First-principles data

[PBEsol+DMFT] Fe2Si in P4/mmm, Mn substituting for Fe (Mn_Fe) (next to 12 Fe and 2 Si), 1 out of 16: highest long-lived on-site d-electron moment in the paramagnetic (PM) phase = 2.593 μB, maximum instantaneous local moment of a d shell = 2.996 μB